GGA-PBE run on (110) LT-TiPtGe surface, d_slab = 10.4 Å finished: ionisation energy = 4.1 eV